DFT results

[PET-OMAD-S (machine-learned potential)] TiSiSe in P4/nmm, no. 129: lowest optical phonon at the zone centre (negative if imaginary) = 131.4 cm⁻¹
[PBEsol] nickeline (NiAs): lowest optical phonon at the zone centre (negative if imaginary) = 114.0 cm⁻¹
[r2SCAN] NaNi2Ga in P63/mmc: lowest optical phonon at the zone centre (negative if imaginary) = 26.75 cm⁻¹
[SevenNet-l3i5 (machine-learned potential)] Zr₃CrAl₃Si₂ in P6̄2m, no. 189: lowest optical phonon at the zone centre (negative if imaginary) = 124.0 cm⁻¹
[SevenNet-0 (machine-learned potential)] CePd₂In in Fm3̄m, no. 225: lowest optical phonon at the zone centre (negative if imaginary) = 52.58 cm⁻¹
[PBEsol] Hf₂TaV₃C₄ in P3̄m1, no. 164: lowest optical phonon at the zone centre (negative if imaginary) = -54.41 cm⁻¹
[r2SCAN] RbLiCdSe2 in I-4m2: lowest optical phonon at the zone centre (negative if imaginary) = 52.39 cm⁻¹
[PET-OMat-S (machine-learned potential)] Al6W5Ru in Immm: lowest optical phonon at the zone centre (negative if imaginary) = 72.12 cm⁻¹
[PBEsol] InMgTiCl₆ in P312, no. 149: lowest optical phonon at the zone centre (negative if imaginary) = 44.88 cm⁻¹
[SevenNet-l3i5 (machine-learned potential)] Eu2PtCuAl4 in Amm2: lowest optical phonon at the zone centre (negative if imaginary) = 64.86 cm⁻¹
[EAM (force field)] CoPt₃ in I4/mmm, no. 139: lowest optical phonon at the zone centre (negative if imaginary) = 105.1 cm⁻¹
[MACE-MPA-0 (machine-learned potential)] V₄C₃O in R3̄m, no. 166: lowest optical phonon at the zone centre (negative if imaginary) = 120.3 cm⁻¹
[PET-OMAD-S (machine-learned potential)] V₃Mo₄ in R3̄, no. 148: lowest optical phonon at the zone centre (negative if imaginary) = 161.6 cm⁻¹
[r2SCAN+D3(BJ)] C₈H₆BrN₃O₂ in P1̄, no. 2: lowest optical phonon at the zone centre (negative if imaginary) = 43.23 cm⁻¹
[PBEsol] Ca₄Hf₃TiO₁₁ in Pm, no. 6: lowest optical phonon at the zone centre (negative if imaginary) = -109.4 cm⁻¹
[MACE-MPA-0 (machine-learned potential)] Sc₃In₅ in Cmmm, no. 65: lowest optical phonon at the zone centre (negative if imaginary) = 44.37 cm⁻¹
[PBEsol] AlIn₂N₃ in Cmc2₁, no. 36: lowest optical phonon at the zone centre (negative if imaginary) = 100.9 cm⁻¹
[PBEsol] PtNi₆Cu in P4/mmm, no. 123: lowest optical phonon at the zone centre (negative if imaginary) = 127.8 cm⁻¹
[PET-OMat-S (machine-learned potential)] CuAl₃In₂Se₈ in P4̄, no. 81: lowest optical phonon at the zone centre (negative if imaginary) = 49.43 cm⁻¹
[BEEF-vdW] CS₂ in Cmce, no. 64, 4 GPa: lowest optical phonon at the zone centre (negative if imaginary) = 55.24 cm⁻¹
[MACE-MPA-0 (machine-learned potential)] YGeTeO6 in P312: lowest optical phonon at the zone centre (negative if imaginary) = 48.98 cm⁻¹
[HSE06] YPt₃B₂ in P6/mmm, no. 191: lowest optical phonon at the zone centre (negative if imaginary) = -87.23 cm⁻¹
[SevenNet-l3i5 (machine-learned potential)] Au₂Ag₃ in P2/m, no. 10: lowest optical phonon at the zone centre (negative if imaginary) = 43.75 cm⁻¹
[Stillinger-Weber (force field)] Zn₆S₅Te in R3, no. 146: lowest optical phonon at the zone centre (negative if imaginary) = 86.35 cm⁻¹